Calculations on Cu(NH3)2Cl2 (Cmcm) with r²SCAN+U+rVV10 yield a calculated smallest direct band-gap energy E$_{g}$,dir of 2.00 eV.
Calculations on RbK2RuO4 (I-4) with DFT-r2SCAN yield a net magnetic moment μ of 0.0 μB per atom.